formula & space group & functional & remark & result \\
\hline
cubic yttrium rhodium silicide Y4Rh7Si6 & Im-3m & r²SCAN & - & unscreened free-electron (Drude) plasma energy 2.64 eV; lowest bulk plasmon energy 17.43 eV; solar absorptivity of the opaque material 50 %; daylight transmittance of a 10 nm film 21 %; average interband dielectric loss factor ε″ over the 800–2500 nm band 22 \\
ZrGaSi & Cmcm & r²SCAN & - & spectral reflectance R(λ) at 450 nm 55 %; spectral reflectance R(λ) at 550 nm 50 %; spectral reflectance R(λ) at 633 nm 46 %; spectral reflectance R(λ) at 650 nm 46 % \\
Ti2VMn5B2 & P4/mbm & r²SCAN+SOC & - & spin magnetisation 0.68 T \\
triclinic CuC10N2H6Br6 & P-1 & r²SCAN+rVV10 & - & enthalpy of formation -0.01 eV per atom \\
rhombohedral intermetallic Sr2Ag12Ga5 & R-3m & r²SCAN & - & abs. cross section per particle volume (small sphere in water, 400–700 nm) 21 μm²/μm³; abs. cross section per particle volume (small sphere in water, 700–1350 nm) 2.7 μm²/μm³ \\
tetragonal intermetallic Mg4MnPd5 & P4/mmm & r²SCAN & - & modulus of rigidity 50.5 GPa; Young's modulus of elasticity 131 GPa; Poisson coefficient 0.30; mass density 7.32 g/cc; modulus of hydrostatic compression 110 GPa; universal anisotropy factor AU 1.1 \\
monoclinic gold antimonide Au3Sb2 & C2/c & r²SCAN & - & mean Bader basin volume V_Bader of Au 23.7 Å³; mean Bader basin volume V_Bader of Sb 24.4 Å³ \\
Mg6AuZn2 & P-3m1 & r²SCAN & - & ε2^inter(3 eV) 5.4; ε2^inter(5 eV) 1.3 \\
tetragonal intermetallic SrZn12 & I4/mmm & r²SCAN & - & maximum ρλ over the transport axes 17.9 ×10⁻¹⁶ Ω m² \\
orthorhombic Ba2OIF & Cmme & r²SCAN+rVV10 & - & formation energy relative to the convex hull 0.0 meV atom⁻¹; crystal binding energy relative to isolated atoms 5.06 eV per atom; mass density 5.19 g/cc; heat of formation with spin-orbit effects included -3.130 eV per atom \\
tetragonal cesium palladium fluoride Cs3PdF6 & P4/mnc & r²SCAN shifted to the HSE06 gap & - & static index of refraction (electronic only) 1.58; high-frequency dielectric constant ε∞ 2.51; refractive index n (λ = 589 nm) 1.61; Δn (long-wavelength limit) 0.000; birefringence at a wavelength of 589 nm 0.010; Abbe number Vd 32 \\
tetragonal ScFeSr2AsO3 & P4/nmm & r²SCAN shifted to the HSE06 gap & - & n⊥c (λ = 589 nm) 3.61; refractive index for 589 nm light polarised parallel to the c-axis 2.53 \\
tetragonal NiHfBC & P4/nmm & r²SCAN & - & Drude plasma frequency 4.77 eV; RMS Fermi velocity 4.17 ×10⁵ m/s; resistivity–mean free path product (ρλ) 10.1 ×10⁻¹⁶ Ω m²; ωp,min 4.10 eV; maximum Drude plasma frequency 5.87 eV; ρ0λ along the best axis 7.18 ×10⁻¹⁶ Ω m² \\
trigonal barium manganese tin oxide Ba3MnSn2O9 & P-3m1 & r²SCAN+U & - & enthalpy of formation -2.50 eV per atom \\
BiPO4 & P21/m & r²SCAN & - & Vzz at the Bi nucleus -25.3 ×10²¹ V/m²; EFG asymmetry parameter η at the Bi site 0.19; absolute value of the nuclear quadrupole coupling constant of bismuth 258 MHz; position of the highest-frequency peak in the bismuth NQR spectrum 42.9 MHz; Vzz at the P nucleus -1.56 ×10²¹ V/m²; EFG asymmetry parameter η at the P site 0.12 \\
Ca2Te3O8 & C2/c & r²SCAN & - & band gap pressure coefficient -37.3 meV/GPa; calculated volume deformation potential of the band gap aV 1.05 eV; calculated dE_g^dir/d ln V 1.05 eV; modulus of hydrostatic compression 28.1 GPa \\
Na2ZnSi2O6 & C2/c & HSE06 & - & calculated VBM–CBM gap 5.53 eV \\
tetragonal Ag2EuBaTe2F2 & P4mm & r²SCAN & - & magnetization 0.43 T \\
Ca10(CO3)(PO4)6 & P1 & r²SCAN & - & me* (DOS) 0.64 m_0; conduction-band effective DOS at 300 K 1.3e+19 per cm³; gap to the next-higher conduction band 0.37 eV; hole density-of-states effective mass 19 m_0; effective density of states in the valence band at 300 K 2.1e+21 per cm³; splitting of the top two valence bands 0.16 eV \\
Tl3Dy2AcTe6 & C2/m & r²SCAN+rVV10 & - & enthalpy of formation -1.26 eV per atom \\
triclinic V2OF5 & P1 & r²SCAN+U & - & VBM offset between the two spin channels 2.84 eV; spin splitting between the conduction band edges 1.06 eV \\
monoclinic intermetallic Fe2Ni2Cu & C2/m & r²SCAN & - & hyperbolic bandwidth 0.00 eV; average interband dielectric loss factor ε″ over the 800–2500 nm band 26 \\
orthorhombic intermetallic Sc6Mg5Al & Cmmm & r²SCAN & - & ε2^inter(3 eV) 7.1; ε2^inter(5 eV) 8.2 \\
MoC3OS2Cl7 & Pc & HSE06 & - & calculated VBM–CBM gap 2.42 eV \\
hexagonal scandium gallium nitride Sc4GaN3 & P6_3/mmc & r²SCAN & metallic, and in good metals electrons carry most of the heat & K/μ 1.34; longitudinal sound velocity vL 8.20 km s⁻¹; shear sound velocity 5.02 km s⁻¹; average sound velocity 5.54 km s⁻¹; Debye temp. 692 K; amorphous limit of the lattice thermal conductivity 1.8 W m-1 K-1 \\
monoclinic intermetallic Ca2Pd2Sn3 & C2/m & r²SCAN & - & mean Bader basin volume V_Bader of Ca 14.9 Å³; mean Bader basin volume V_Bader of Pd 24.8 Å³; mean Bader basin volume V_Bader of Sn 27.6 Å³ \\
BaFeGa3 & Pm-3m & r²SCAN & - & maximum spin moment within an atomic sphere 1.88 Bohr magnetons \\
trigonal magnesium zinc tin fluoride MgZnSnF6 & P312 & r²SCAN shifted to the HSE06 gap & - & n⊥c (λ = 589 nm) 1.65; refractive index for 589 nm light polarised parallel to the c-axis 1.66 \\
orthorhombic intermetallic Mg14GaBi & Amm2 & r²SCAN & - & average volume per atom 22.6 Å^3/atom \\
Am2Ti2O5S2 & I4/mmm & r²SCAN & - & Drude plasma frequency 0.81 eV; RMS Fermi velocity 2.70 ×10⁵ m/s; resistivity–mean free path product (ρλ) 211 ×10⁻¹⁶ Ω m²; ωp,min 0.03 eV; maximum Drude plasma frequency 0.99 eV; ρ0λ along the best axis 141 ×10⁻¹⁶ Ω m² \\
Pd3ZnIn2 & P4/mmm & r²SCAN & - & real relative permittivity (n² − k²) at 633 nm -7.1; Im(ε) at 633 nm 3.7 \\
tetragonal intermetallic Zr8Rh3Cu & P4/mmm & r²SCAN & - & Zr 4d orbital occupancy per atom 3.0; band center ε_4d − EF of occupied Zr states -1.77 eV; Rh 4d orbital occupancy per atom 8.3; band center ε_4d − EF of occupied Rh states -3.03 eV; Cu 3d orbital occupancy per atom 9.7; band center ε_3d − EF of occupied Cu states -3.28 eV \\